Calculations on the (100) surface of Mn2PAs [Pmn21] (9.7 Å film) with DFT (LDA) yield a magnetic moment per atom of 1.0 μ_B/atom.

Calculations on the (11-20) surface of TaNb2C2 [R-3m] (7.8 Å film) with DFT (r2SCAN) yield a vacuum work function of 3.4 eV.

With DFT-PBEsol, we obtain for the (010) surface plane of AlMnB [C2/m, #12] (8.7 Å film) a surface energy γ of 2.7 J/m^2.

In experiments on Si0.5Ge0.5 (alloy, amorphous), the optical gap is 1.43 eV (film, hydrogenated a-Si,Ge:H, about 50 at.% Ge, magnetron sputtered, Tauc plot). With r2SCAN+SOC, we obtain for Al substituting for Si in SiGe [Pmmn] (1 in 16) a calculated widest DOS gap near the Fermi level EF of 0.331 eV and a calculated ε(lowest unoccupied) − ε(highest occupied) of 0.000 eV.

Calculations on Te substituting for Se in CdSe [Fm-3m] (1 in 27) with r2SCAN+rVV10 yield an energy of substitution of 0.7 eV.

Calculations on a neutral missing strontium atom in CuSr₂F₆ [Cmce, #64] (36-atom cell) with MS0 (remark: doubtful) yield a total spin magnetic moment of the cell of 2 μB.

Calculations on a neutral missing nickel atom in NiPtMo₆ [P4/mmm, #123] (32-atom cell) with PBEsol+DMFT yield a largest persistent d-electron local moment in the paramagnet of 0.113 μB and a largest instantaneous d-shell moment m_inst of 1.769 μB.

Calculations on Ag₃ScY₂S₆ [P31m, #157] with rSCAN yield a calculated band gap of 2.3 eV.

Calculations on GaAlAu₂Zr₂ [P-4m2, #115] with DFT (r2SCAN) yield a calculated band gap of 0.8 eV.

Calculations on molybdenum-site sodium in MoVO₅ [P4/n, #85] (1 in 4) with DFT (r2SCAN) yield a density of states within about 0.4 eV of the Fermi energy of 0.217 states/eV per atom, a near-EF spin polarization of -54.99 %, a total spin magnetic moment of the cell of 1.001 μB and a maximum spin magnetic moment on a single atom of 0.128 μB.

With DFT-PBEsol, we obtain for CoIrTiSc [F-43m, #216] a lattice constant a of 6.166 angstrom.

Calculations on the (0001) surface of V4W [R-3m] (13.0 Å film) with DFT (LDA) yield a vacuum work function of 4.1 eV.

With DFT-PBEsol, we obtain for indium-site cadmium in InCu₃BaS₄ [Ama2, #40] (1 in 4) an energy of substitution of 0.3 eV.

Calculations on the (110) surface plane of ordered Mg₀.₅Zn₀.₅S [Pmn2₁, #31] (10.1 Å film) with HSE03 yield a CBM depth below vacuum of 3.1 eV.

Calculations on the (010) surface of Fe5Si [Cmmm] (5.9 Å film) with hybrid DFT (HSE06) yield a magnetic moment per atom of 2.3 μ_B/atom.

Calculations on the (10-10) surface plane of Co₅Mo [P-62m, #189] (11.3 Å film) with HSEsol yield a calculated band gap of 0.0 eV.